DFT results

When Mo2CuAl (P4/mmm, no. 123) (lattice parameters set to Ti2CuAl values) is calculated with HSE06 (remark: without LO-TO splitting), the highest-frequency Γ mode without LO–TO splitting is 348 cm⁻¹.
When SrMgGa3 (I-4m2, no. 119) (lattice parameters set to SrMgAl3 values) is calculated with r²SCAN (remark: without LO-TO splitting), the highest-frequency Γ mode without LO–TO splitting is 227 cm⁻¹.
When SrAgAl6 (P4/mmm, no. 123) is calculated with GGA-PBEsol (remark: without LO-TO splitting), the highest-frequency Γ mode without LO–TO splitting is 388 cm⁻¹.
When NiPt3Cu8 (P-3m1) is calculated with EAM (force field) (remark: without LO-TO splitting), the highest-frequency Γ mode without LO–TO splitting is 272 cm⁻¹.
When K2SnBrI3 (Immm, no. 71) is calculated with GGA-PBEsol (remark: without LO-TO splitting), the highest-frequency Γ mode without LO–TO splitting is 118 cm⁻¹.
We ran GGA-PBEsol on RhPtNiAl3 (P4mm, no. 99) (remark: without LO-TO splitting) and found that its highest-frequency Γ mode without LO–TO splitting is 375 cm⁻¹.
When Rh2CuAl3 (Cmmm, no. 65) is calculated with HSE06 (remark: without LO-TO splitting), the highest-frequency Γ mode without LO–TO splitting is 347 cm⁻¹.
We ran rVV10 on HfZr3Se6Te2 (P3m1) (-1.5% biaxial strain in the (0001) plane) (remark: without LO-TO splitting) and found that its highest-frequency Γ mode without LO–TO splitting is 249 cm⁻¹.